With r2SCAN+rVV10, we obtain for wurtzite Ga0.75Sc0.25N with O on 12.5% of the anion sites and compensating vacancies on 4.17% of the cation sites (stress-free, one quasi-random Ga34Sc12N42O6 cell) a mean Born effective charge of O (perpendicular to c) of -2.20 e and a mean Born effective charge of O (along c) of -2.89 e.
Calculations on wurtzite ZnO co-doped with Li (8.33% of cation sites) and Al (8.33% of cation sites) (no applied stress, one SQS realization with cell contents Zn40Li4Al4O48) with r2SCAN+rVV10 yield a mean Born effective charge of O (perpendicular to c) of -2.02 e and a mean Born effective charge of O (along c) of -2.06 e.
With r2SCAN+rVV10, we obtain for wurtzite Al0.67Sc0.33N:O with 12.5% anion-site substitution and 4.17% of cation sites vacant for charge compensation (no applied stress, one SQS realization with cell contents Al30Sc16N42O6) a mean Born effective charge of O (perpendicular to c) of -2.12 e and a mean Born effective charge of O (along c) of -2.71 e.
With r2SCAN+rVV10, we obtain for wurtzite ZnO co-doped with Li (25% of cation sites) and Ga (25% of cation sites) (no applied stress, one SQS realization with cell contents Zn24Li12Ga12O48) a mean Born effective charge of O (perpendicular to c) of -1.94 e and a mean Born effective charge of O (along c) of -2.01 e.
With r2SCAN+rVV10, we obtain for wurtzite AlN with Zn on 4.17% of the cation sites and O on 4.17% of the anion sites (stress-free, one quasi-random Al46Zn2N46O2 cell) a mean Born effective charge of O (perpendicular to c) of -2.31 e and a mean Born effective charge of O (along c) of -2.46 e.